With LDA, we obtain for a freestanding sheet of Ta3Br6Cl2 (remark: doubtful: it includes the strain energy of another functional's geometry) a mixing energy relative to isostructural Ta3Br8 and Ta3Cl8 sheets of 11.55 meV per atom.